InGaZnO4 with an amorphous structure, In atom (bonded to 5 O; 3.70 Å from the defect) at an O vacancy (charge +2; the missing O was bonded to 1 In and 2 Zn; nearest metals In at 2.2 Å, Zn at 2.4 Å, Zn at 2.5 Å, Ga at 2.7 Å and Ga at 2.8 Å) by LAK on r2SCAN geometries (remark: such values missed their lab check, which had only other elements; a learned potential made the glass) -> indium-115 quadrupolar coupling C_Q 196 MHz